PBE0-D3(BJ) on r²SCAN+rVV10 geometries run on amorphous GeSe2 network, one He atom, energetically preferred site in one glass model, centered 3.54 Å from the nearest atom of the unperturbed network, closest approach He–Se at 3.54 Å (remark: not checked against measurements; a learned potential made the glass) finished: E(host + dissolved gas) − E(host) − E(free gas) = -0.04 eV
PBEsol on r²SCAN geometries run on Pd2Si in P-62m, Ir_i defect (remark: not checked against measurements; it pushes an atom of Pd off its site) finished: solution energy of Ir relative to bulk Ir = 0.90 eV